Computed values

Compound  Symmetry  System  Theory  Remark  Result
CoBa₂PO₆  Fm3̄m  spins ferromagnetic  DFT (r2SCAN)  doubtful: the run may have ended in a false, metastable or unconverged electronic or spin state  density of electronic states g(E) within roughly 0.4 eV on either side of the Fermi level 0.407 states/eV per atom; spin polarisation near the Fermi level -95.08 %
Ca3Cu2O5  Immm  -  DFT-PBEsol  -  mean atomic volume 12.0 A^3/atom
ZnCaSi  P6₃/mmc  -1.5% biaxial strain in the (0001) plane  DFT (r2SCAN)  -  mean atomic volume 20.7 A^3/atom
TaRu  P4/mmm  at 8 GPa  LAK  -  density of electronic states g(E) within roughly 0.2 eV on either side of the Fermi level 0.873 states/eV per atom; ⟨vF⟩ 5.146 10⁵ m/s
Co4AgCu  Amm2  -  HISS  -  total magnetic moment per atom 1.32 Bohr magnetons per atom
Cu₂GeSSe₂  Cmc2₁  -  r2SCAN+rVV10  doubtful: it includes the strain energy of another functional's geometry  formation enthalpy -0.33 eV per atom
Ba₂Sb₃AsP₂  P1  -  hybrid DFT (HSE06)  -  a 5.210 Å; length of lattice vector b 7.408 Å; lattice parameter c 7.487 Å; mass per unit volume 5.221 g/cm³; average nearest-neighbor distance ⟨dNN⟩ 2.634 Å
PdZr₆Se₂  P6̄2m  -  DFT-PBEsol  -  lowest q = 0 optical phonon frequency ν_opt (minus sign if imaginary) 92.18 cm^-1
Pd₃Se₄  Fd3̄m  -  BEEF-vdW  -  density of electronic states g(E) within roughly 0.4 eV on either side of the Fermi level 0.567 states/eV per atom
TiZnCu  P6/mmm  -  DFT (r2SCAN)  -  formation enthalpy -0.17 eV per atom
InB₃N₄  Cm  -  RPA@r2SCAN  -  formation enthalpy -0.67 eV per atom
AlGa₅As₄Sb₂  P3m1  -2.4% biaxial strain in the (0001) plane  DFT-PBEsol  -  mean atomic volume 23.8 A^3/atom